Simulation summary

At the GGA-PBEsol level, C1 Si1 (Cm, No. 8) (+1.6% uniaxial strain along [010]) shows a longest Si bond length in the first coordination shell of 1.942 Å and a mean strain normal to the load axis of -0.351 %.
At the PET-MAD-S 1.6 (machine-learned potential) level, MgZnSe2 (R-3m) (at 1 GPa) shows a wavenumber of the lowest-lying optical phonon at the Brillouin zone centre (negative if imaginary) of 69.51 cm⁻¹.
At the revPBE level, Cd3 S1 Se5 Sn3 (P3m1, No. 156) shows a harmonic average of the effective mass of holes over crystal directions of 0.903 m₀.
According to GGA-PBEsol, ordered Cd0.875Hg0.125S (Cm, No. 8) (-1% biaxial strain in the (010) plane) has a strain energy of 1.394 meV/atom and a direction-averaged in-plane stress σip (positive for tension) of -0.763 GPa.